Task: estimate the DFT-r2SCAN result for a Ga atom (bonded to 4 O; 2.91 Å from the defect) at interstitial H (charge -1; as H on metal; nearest metals Zn at 1.6 Å, Ga at 1.8 Å, Ga at 2.4 Å, Ga at 2.8 Å and Ga at 2.9 Å) in non-crystalline In–Ga–Zn oxide with [In]:[Ga]:[Zn] = 1:4:1 (remark: such values missed their lab check; a learned potential made the glass; usually not the lowest form at this charge; includes a lasting rearrangement of the glass).
Answer: quadrupole interaction constant C_Q of the ⁷¹Ga nucleus -13.3 MHz and electric field gradient asymmetry parameter 0.76

Task: estimate the DFT-r2SCAN result for a Ga atom (bonded to 5 O; 3.96 Å from the defect) at interstitial H (charge -1; as a hydroxyl; nearest metals Ga at 2.4 Å, Ga at 2.6 Å, Ga at 2.6 Å, In at 2.7 Å and In at 3.4 Å) in non-crystalline In-Ga oxide of metal composition In:Ga = 1:1 (remark: such values missed their lab check; a learned potential made the glass; metals trap two of the electrons, and in HSE06 such forms are almost never as stable as charge +1).
Answer: quadrupole interaction constant C_Q of the ⁷¹Ga nucleus 15.7 MHz and electric field gradient asymmetry parameter 0.44

Task: estimate the r²SCAN+rVV10//rev-vdW-DF2 result for the reaction Ti(N(CH3)2)3* → Ti(N(CH3)2)2* + N(CH3)2* on Si/Ti-terminated Ti5Si3(0001) (remark: the same calculation in rev-vdW-DF2 missed its lab check; run without spin, with rev-vdW-DF2's change with spin added; the program warned about an electronic state).
Answer: transition-state energy relative to the adsorbed reactant 0.45 eV

Task: estimate the DFT-HSE06 result for Mg on Si's site next to P on Si's site in 4H-SiC in P63mc (4H polytype, charge +1, spin 1, on the quasi-cubic site of Si and the quasi-cubic site of Si, about C1 symmetry, nucleus: C with 3 Si at 1.85 to 1.87 Å and 1 Mg at 2.14 Å, 3.5 Å from the atom with the most spin).
Answer: isotropic HFCC for ¹³C 19.6 MHz, dipolar ¹³C hyperfine coupling constant T (A∥ = a_iso + 2T) 23.2 MHz, atomic spin population (Voronoi partitioning) 0.492 electrons, s-orbital spin population in the atom's PAW sphere 0.014 electrons and p-orbital spin population in the atom's PAW sphere 0.264 electrons

Task: estimate the TASK result for extra O atom at an interstitial site near the amorphous Al2O3/amorphous SiO2 interface (in amorphous Al2O3, 2.6 Å from interface 1, coordinated by 1 Al and 1 Si in charge state +1 and by 1 Al and 1 Si in charge state -2) (remark: one site in one model; shallow levels aren't counted; includes a wider rearrangement of the stack; the defect moves or rebonds away from this site; its depth differs with its charge).
Answer: stable charge state q at E_F = E_V (amorphous Al2O3) -1 e and stable defect charge for the Fermi level at the bottom of the conduction band of amorphous Al2O3 -2 e

Q: What does rev-vdW-DF2 give for an ordered monolayer of the carboxylic acid C7H5F9O2 (R-COOH → RCOO* + H*, R = 1H,1H,2H,2H-perfluorohexyl, H* on a surface anion) on clean monoclinic ZrO2(-111) (coverage 3.38 molecules nm⁻², 3 per surface cell) (remark: this kind of calculation missed its lab check)?
A: The film thickness from the topmost atom of the uncoated substrate to the topmost atom of the monolayer, ignoring hydrogen is 8.8 Å.

Q: What does DFT-HSE06 give for a defect pair of a Ni interstitial and Ga at a substitutional site in c-Si (charge 0, spin 1/2, about Cs symmetry, nucleus: Si with 4 Si at 2.34 to 2.36 Å, 4.51 Å from the atom with the most spin, mean of 2 alike)?
A: The atomic spin population (Voronoi partitioning) is 0.019 electrons, the s-orbital spin population in the atom's PAW sphere is 0.002 electrons and the p-orbital spin population in the atom's PAW sphere is 0.009 electrons.

Task: estimate the PBE0-D3(BJ)/SMD//B3LYP-D4 result for the Ge–H bond of GeH2(SiH3)–H, a SiGe cluster model, cleaved by water with H3PO4 assisting, in water (microsolvated by 3 additional H2O, c(etchant) = 1 mol/L, direct path without an adduct) (remark: this method missed its lab check; the change with temperature is unreliable; ωB97M-V's barriers for Ge and SiGe are far above those from measured etch rates).
Answer: log10 of the per-bond transition state theory rate in s⁻¹ at 80 °C in 1 M etchant -10.6 and log10 of the per-bond transition state theory rate in s⁻¹ at 160 °C in 1 M etchant -8.0

Task: estimate the CCSD(T)//ωB97X-D3(BJ) result for the gas-phase dissociative ionization e⁻ + GeCl2(OiPr) → GeCl(OiPr)⁺ + Cl + 2 e⁻ (remark: not checked against measurements).
Answer: reaction threshold energy from thermochemistry at 0 K 11.26 eV

Task: estimate the DFT-r2SCAN result for Rh at the N position in tantalum nitride TaN in P-62m (chemical-potential range limited by precipitation of the pure elements or by vacancies forming spontaneously, without other compounds as competing phases) (remark: not checked against measurements; may not be converged with the cell's size).
Answer: solution energy of Rh under Ta-rich conditions, relative to bulk Rh 4.94 eV and solution energy of Rh under N-rich conditions, relative to bulk Rh 7.64 eV

Q: What does r²SCAN+rVV10 give for the reaction Ge-Se + H2O → Ge-OH + H-Se of one molecule with one Ge-Se bond in amorphous GeSe2 (at one 2.4 Å bond picked for a low product, with the attacked Ge bonded to 4 Se, and the leaving Se to 1 Se and 1 Ge at an angle of 108° to the bond, with the molecule beside it, before it reacts) (remark: a learned potential made the glass)?
A: The Bader effective charge of the Ge being attacked is 0.94 e, the Bader charge q(Se) of the leaving atom is -0.18 e, the Bader charge on the O atom of the molecule is -1.27 e and the q_Bader(transferred H) is 0.62 e.

Task: estimate the PBEsol on HSE06 geometries result for a defect pair of a H interstitial and Ti at the Hf position in ordered Hf0.5Zr0.5O2 in Pc (polar orthorhombic phase, Hf and Zr in alternate (001) planes, charge 0, spin 1/2, about C1 symmetry, nucleus: O with 1 Hf at 2.03 Å, 1 Zr at 2.12 Å, 1 H at 2.14 Å and 1 Ti at 2.15 Å, 2.15 Å from the atom with the most spin).
Answer: isotropic hyperfine parameter a for ¹⁷O 2.91 MHz, axial component of the ¹⁷O hyperfine tensor, (A∥ − A_iso)/2 -1.35 MHz, ¹⁷O C_Q 1.46 MHz and atomic spin population (Voronoi partitioning) 0.010 electrons